formula, functional, remark, reaction energy for separately adsorbed reactants and products [eV]
dissociation of adsorbed CH3NHCH2 into adsorbed CH3NHCH and H on Rh(111), RPBE//rev-vdW-DF2, not checked against measurements, -0.02